Simulation summary

## Hf3NbC4 (space group R-3m)
r²SCAN results
interband ε_2 at 3 eV: 12
interband ε_2 at 5 eV: 11

## Ca6Ni2Bi (space group Immm)
r²SCAN results
plasma frequency: 1.93 eV
r.m.s. Fermi speed: 2.80 ×10⁵ m/s
bulk resistivity × electron mean free path: 40.7 ×10⁻¹⁶ Ω m²
minimum unscreened plasma frequency: 1.49 eV
Drude plasma energy (maximum over directions): 2.54 eV
ρλ product along the best axis: 28.2 ×10⁻¹⁶ Ω m²

## Mg₂ZrRh₂ (space group Cmmm, orthorhombic)
r²SCAN results
g(E_F): 0.42 per eV per atom

## Sr₂ZnIn₂ (space group C2/m, monoclinic)
r²SCAN results
real permittivity ε′ at 633 nm: -5.8
imaginary part of the dielectric function at 633 nm: 16

## SrCu2 (space group C2/m)
r²SCAN results
interband ε_2 at 0.5 eV: 49
interband ε_2 at 0.75 eV: 42
interband ε_2 at 1 eV: 32
interband ε_2 at 1.25 eV: 23
interband ε_2 at 1.5 eV: 16
interband ε_2 at 2 eV: 10

## Ni₄Sn (space group Imma, orthorhombic), Mössbauer hyperfine parameters of 119Sn
r²SCAN results
Sn isomer shift relative to CaSnO₃ or SnO₂: 1.31 mm/s
quadrupolar splitting for Sn: -0.44 mm/s
principal EFG component V_zz at the Sn site: 4.71 ×10²¹ V/m²
EFG asymmetry parameter η at the Sn site: 0.91

## La₃Zn₃Al (space group C2/m, monoclinic)
r²SCAN results
average Bader volume per La atom: 27.1 Å3
average Bader volume per Zn atom: 25.4 Å3
average Bader volume per Al atom: 20.5 Å3

## La₂SnSe (space group I4₁/amd, tetragonal)
r²SCAN+rVV10 results
mean atomic volume: 31.9 Å³/atom

## Ba₃Al₂As₄ (space group Pnma, orthorhombic)
r²SCAN+rVV10 results
effective electron mass in the a direction: 0.48 m_e
m_e*[010]: 2.9 m_e
m_e*[001]: 4.7 m_e

## struvite-type NH₄NiPO₄·6H₂O
r²SCAN+U+rVV10 results
first-neighbor distance r(H–O): 0.98 angstrom
first-neighbor distance r(N–H): 1.02 angstrom
first-neighbor distance r(P–O): 1.54 angstrom
first-neighbor distance r(Ni–O): 2.04 angstrom

## Fe₃ZnGe (space group R3̄m, rhombohedral)
r²SCAN results
magnetic moment per atom: 0.00 Bohr magnetons per atom

## C13H8Cl2O (space group C2/c)
r²SCAN+rVV10 results
valence-band separation E_v1 − E_v2: 0.00 eV

## Ra₂NiN₂ (space group I4/mmm, tetragonal)
r²SCAN results
average Bader volume per Ra atom: 29.9 Å3
average Bader volume per Ni atom: 19.9 Å3
average Bader volume per N atom: 18.2 Å3

## YZnGe (space group P63/mmc)
r²SCAN results
first-neighbor distance r(Zn–Ge): 2.47 angstrom
first-neighbor distance r(Y–Zn): 2.93 angstrom
first-neighbor distance r(Y–Ge): 3.03 angstrom

## CaMn₆AlGe₅ (space group Cm, monoclinic)
r²SCAN results
principal EFG component V_zz at the Ca site: -0.93 ×10²¹ V/m²
EFG asymmetry parameter η at the Ca site: 0.23
magnitude of the Ca quadrupole coupling constant: 0.916 MHz
highest Ca NQR frequency: 0.195 MHz
principal EFG component V_zz at the Al site: -1.99 ×10²¹ V/m²
EFG asymmetry parameter η at the Al site: 0.17

## LaAgZnIn (space group F-43m)
r²SCAN results
interband ε_2 at 3 eV: 11
interband ε_2 at 5 eV: 6.1

## Sc₄AgAu₅ (space group P4/mmm, tetragonal)
r²SCAN results
plasma frequency: 4.95 eV
r.m.s. Fermi speed: 5.78 ×10⁵ m/s
bulk resistivity × electron mean free path: 12.1 ×10⁻¹⁶ Ω m²
minimum unscreened plasma frequency: 4.81 eV
Drude plasma energy (maximum over directions): 5.02 eV
ρλ product along the best axis: 11.8 ×10⁻¹⁶ Ω m²

## LiV(HPO₄)₂ (space group P2₁2₁2, orthorhombic)
r²SCAN+U results
300 K effective density of valence-band states N_V: 7.2e+19 per cm³
ΔE to next VB (same spin): 0.13 eV
depth of the opposite-spin valence-band top below the VBM: 1.62 eV

## Tl4Bi3SbSe8 (space group R-3m)
r²SCAN+rVV10 results
theoretical energy gap: 0.16 eV

## C₅H₄CuO₄ (space group P4₁2₁2, tetragonal)
r²SCAN+rVV10 results
magnetic moment per atom: 0.00 Bohr magnetons per atom

## CsKCu2I4 (space group I222)
r²SCAN+rVV10 shifted to the HSE06 gap results
refractive index at 589 nm for light polarized along a: 1.96
refractive index n_b at 589 nm: 1.95
real part of the refractive index for E ∥ c at 589 nm: 1.96

## CsKBa₂I₆ (space group R3, rhombohedral)
r²SCAN+rVV10 results
avg. Bader charge (Cs): 0.84 e
avg. Bader charge (K): 0.85 e
avg. Bader charge (Ba): 1.52 e
avg. Bader charge (I): -0.79 e

## CsCuF₃ (space group I4/mcm, tetragonal)
r²SCAN results
hole eff. mass (ab plane): 3.9 m_e
hole effective mass along the c axis: 11 m_e

## BaP₄Te₂ (space group Pnma, orthorhombic)
r²SCAN+rVV10 results
E_f: -0.64 eV/atom